PBEsol predicts that Cs₂PuO₂F₄ (space group C2/m, No. 12) has an average first-shell bond length around the F site of 2.168 angstrom.
rVV10 predicts that C12F8AuN5O3 (space group C2) has an average first-shell bond length around the F site of 1.327 angstrom.
r2SCAN+D3(BJ) predicts that C6H4FNO (space group P21) has an average first-shell bond length around the F site of 1.338 angstrom.